Computed values

- HfTiO4 [Cmmm], (100) surface, ending in O over HfTiO2, from the bulk band edges: DFT-HSE06 CBM depth below vacuum 5.0 eV
- Ag2In2TeSe3 [C2], (001) surface, ending in Ag over Te, from the bulk band edges: DFT-HSE06 CBM depth below vacuum 4.7 eV